Computed values

- Lu2PoS2 in Immm: r2SCAN+rVV10 net moment 0.00 μB/atom
- PtAu2Al6 in Immm: GGA-PBEsol net moment 0.00 μB/atom
- Ag2NiTeO6 in R3: r2SCANh net moment 0.00 μB/atom
- GeP in P42/m: r²SCAN net moment 0.00 μB/atom
- V6NiBe in Pm-3: r²SCAN (remark: the magnetic order is undecided) net moment 0.19 μB/atom
- CuInTe2 in I-42d: r²SCAN net moment 0.00 μB/atom
- ThMnSbN in P4/nmm: r²SCAN net moment 0.00 μB/atom
- CuMgCdInTe4 in I-4: r2SCAN+rVV10 net moment 0.00 μB/atom
- In7GaSe8 in R3m: r²SCAN net moment 0.00 μB/atom
- TaZn2Al in P4/mmm: r²SCAN net moment 0.00 μB/atom
- CrMoN4 in P-6m2: r²SCAN net moment 0.00 μB/atom
- Ca8Cr3RhV4O24 in P-1: r²SCAN (remark: the magnetic order is undecided) net moment 0.07 μB/atom
- LaAl2N3 in Cmc21: r2SCAN+rVV10 net moment 0.00 μB/atom
- CsSbTe in P21/m: GGA-PBEsol net moment 0.00 μB/atom
- Cs4BeBiSb in R3m: r2SCAN+rVV10 net moment 0.00 μB/atom
- Cs4MgZn5Te8 in C2: r²SCAN net moment 0.00 μB/atom